First-principles data

Formula	Case	Functional	Remark	EFS − EIS [eV]
Ge dangling bond back-bonded to three Ge atoms near the HfO2/Ge(001) interface	0.6 Å into the Ge from interface 1, the upper (001) face of Ge against HfO2, total charge 0, reaction: Ge• + HCl → Ge-Cl + H	RPBE	one path at one site in one model; the released atom ends up bonded, not free; an end point may not be fully relaxed; the path dips below its start; not checked against measurements	0.18
a regular Si-N bond near the interface of nitrided SiO2 on the polar faces of 4H-SiC	1.2 Å into the 4H-SiC from interface 2, the C face, (000-1), of 4H-SiC against nitrided SiO2, total charge 0, reaction: among the atoms of Si-N + H2O, a step that breaks O-H and forms N-H and Si-O	RPBE	one path at one site in one model; not checked against measurements	0.18